crystal & case & theory & remark & net unpaired spin on all oxygen atoms combined [electrons] & net unpaired spin on all silicon atoms combined [electrons] & net unpaired spin on all titanium atoms combined [electrons] & net unpaired spin on all zirconium atoms combined [electrons] \\
\hline
baddeleyite (zirconia) & titanium–silicon complex (Ti_{Zr}–Si_{Zr}), charge state +1, total spin 1/2, approximate point group C1 & DD-PBE0 on HSE06 geometries & a lower, rearranged state exists & 1.02 & 0.00 & 0.00 & -0.02 \\